Simulation summary

boundary diffusion of Mg in fcc Rh along the Σ11 (113)[1-10] symmetric tilt boundary | RPBE (remark: the same calculation in r2SCAN missed its lab check) | excess energy of Mg on a substitutional site over the most favorable Mg configuration there 0.00 eV | energy of substitutional Mg paired with an Rh-site vacancy, relative to the lowest-energy Mg state there 1.01 eV
magnesium migration along a Σ5 [001](310) symmetric tilt grain boundary of bcc-Mo | r2SCAN meta-GGA (remark: this method missed its lab check) | excess energy of Mg on a substitutional site over the most favorable Mg configuration there 0.00 eV | energy of substitutional Mg paired with an Mo-site vacancy, relative to the lowest-energy Mg state there 1.23 eV | energy difference between the Mg interstitial or interstitialcy and the most stable state of Mg there 1.98 eV
intergranular diffusion of Mg along the Σ5 (310)[001] symmetrical tilt boundary in fcc Cu | r2SCAN meta-GGA (remark: this method missed its lab check) | excess energy of Mg on a substitutional site over the most favorable Mg configuration there 0.00 eV | energy of substitutional Mg paired with an Cu-site vacancy, relative to the lowest-energy Mg state there 0.48 eV | energy difference between the Mg interstitial or interstitialcy and the most stable state of Mg there 0.24 eV
Mg transport along the (10-12)/[1-210] symmetric tilt grain boundary in hexagonal close-packed Ru | r2SCAN meta-GGA (remark: this method missed its lab check) | excess energy of Mg on a substitutional site over the most favorable Mg configuration there 0.00 eV | energy of substitutional Mg paired with an Ru-site vacancy, relative to the lowest-energy Mg state there 1.13 eV | energy difference between the Mg interstitial or interstitialcy and the most stable state of Mg there 3.67 eV